At the rev-vdW-DF2 level, CHOH/NiSi(111) with mixed Ni/Si termination shows a shortest bond from adsorbate C to surface Si of 1.92 Å, a shortest bond from adsorbate O to surface Si of 1.98 Å, a C-H bond length within the adsorbate of 1.10 Å, a C-O bond length within the adsorbate of 1.54 Å and a O-H bond length within the adsorbate of 0.98 Å.
At the rev-vdW-DF2 level, star-C4 adsorbed on Si-terminated C54-TiSi2(111) (star-C4: three bare carbon atoms around a fourth) shows a shortest bond from adsorbate C to surface Si of 1.85 Å, a shortest bond from adsorbate C to surface Ti of 2.03 Å and a longest C-C bond length within the adsorbate of 1.46 Å.
According to rev-vdW-DF2, CHNH adsorbed on Si-terminated NiSi2(111) has a shortest bond from adsorbate C to surface Si of 1.93 Å, a shortest bond from adsorbate C to surface Ni of 2.06 Å, a shortest bond from adsorbate N to surface Si of 1.78 Å, a C-H bond length within the adsorbate of 1.10 Å, a C-N bond length within the adsorbate of 1.42 Å and a N-H bond length within the adsorbate of 1.02 Å.
At the rev-vdW-DF2 level, cyclic CH(SiI3)CHCHCHCH adsorbed on the Si-terminated (10-11) surface of hexagonal MoSi2 shows a shortest bond from adsorbate C to surface Si of 1.94 Å, a longest I-Si bond length within the adsorbate of 2.49 Å, a Si-C bond length within the adsorbate of 1.89 Å and a longest C-C bond length within the adsorbate of 1.56 Å.
At the rev-vdW-DF2 level, CH3C(CH)OH/CoSi2(110) with mixed Co/Si termination shows a shortest bond from adsorbate C to surface Si of 1.87 Å, a shortest bond from adsorbate C to surface Co of 2.15 Å, a C-H bond length within the adsorbate of 1.10 Å, a longest C-C bond length within the adsorbate of 1.49 Å, a C-O bond length within the adsorbate of 1.33 Å and a O-H bond length within the adsorbate of 0.99 Å.